Within rev-vdW-DF2, HCOO on CH2CHCH2-precovered Mo(321) (2.7 CH2CHCH2/nm²) (1.11 nm² cell) is found to have a shortest interfacial O–Mo bond, adsorbate O to surface Mo of 2.12 Å, an internal O-C bond length of the adsorbate of 1.27 Å and an internal C-H bond length of the adsorbate of 1.11 Å.